Simulation summary

1. (101)-oriented alpha-cristobalite SiO2 with 4.9 Q3 Si-OH surface sites per nm², band of the bend of OH bonded to Si (mixed with the motion of the slab's own bonds; the lower in wavenumber of 2 such; one mode per cell) at the reacting site after the step Ru(chd)(CO)3 → Ru(chd)(CO)2* + CO (chd = 1,3-cyclohexadiene), cell covering 1.6 square nanometres: r²SCAN+rVV10 (remark: not checked against measurements; the product may have lower forms) infrared band strength per cell for out-of-plane polarisation 29 km/mol